First-principles data

1. amorphous ternary oxide containing indium and gallium in a mole ratio of 1 to 1, O atom (bonded to 1 In and 2 Ga; 2.47 Å from the defect) at interstitial H (charge +1; as a hydroxyl; nearest metals Ga at 2.4 Å, In at 2.6 Å, Ga at 2.9 Å, In at 3.0 Å and In at 3.2 Å): r2SCAN (remark: not checked against measurements; a learned potential made the glass; without the cell's charged background, about 0.2 eV higher per unit of positive charge; with the core hole its sign may differ) initial-state ΔBE(O 1s) vs. the O mean in the defect-free film 0.20 eV, O 1s binding energy shift in the initial-state approximation, relative to the same atom without the defect 0.24 eV
2. pristine Ru(0001), reaction Ti(NMe2)4 → C8H23N4Ti* + H* (by C-H scission; Ti(NMe2)4 = tetrakis(dimethylamido)titanium) at a full inhibitor layer of aniline (bound by aniline → C6H6N* + ½ H2; 1.9 per nm²), less one molecule per cell,, 1.57 nm² periodic slab model: r2SCAN+rVV10 reacting C-H distance at the transition state 1.48 Å, reacting H-Ru distance at the transition state 1.64 Å, reacting C-Ru distance at the transition state 2.29 Å